Task: estimate the HSE06 hybrid DFT result for the neutral N vacancy (next to 2 Cr and 4 Ti) in C1 Cr1 N4 Ti4 (C2/m) (30-atom supercell) (remark: not the ground state).
Answer: density of states within about 0.4 eV of the Fermi level 0.255 states/eV per atom, spin polarisation near the Fermi level -4.84 %, net spin moment of the cell 6.955 μB and largest spin moment on one atom 2.461 μB